With GGA-PBEsol, we obtain for indium sulfide (space group Fddd) a calculated band gap Eg of 0.96 eV. In the lab, In2S3 (β, I41/amd) shows a band gap of 2.0 eV.
Calculations on Cu2ZnGeSe3Te (space group Cm) with HSE (remark: doubtful) yield a calculated band gap Eg of 0.65 eV.
Calculations on Pb6HfO8 (space group Fm-3m) with evGW0@r2SCAN yield a calculated band gap Eg of 0.20 eV.
Calculations on Ag5AuCu2 (space group I4/mmm) with HSE yield a calculated band gap Eg of 0.00 eV.
Calculations on Cs2Na2OIBr (space group I4mm) with rSCAN yield a calculated band gap Eg of 1.99 eV.
With M06-2X, we obtain for Cd3SSe2 (space group P3m1) a calculated band gap Eg of 4.00 eV.
Calculations on SrMoS4 (space group I41/a) with HSE yield a calculated band gap Eg of 1.55 eV.
With HSE, we obtain for Ag2CdZrS4 (space group I-42m) a calculated band gap Eg of 2.31 eV.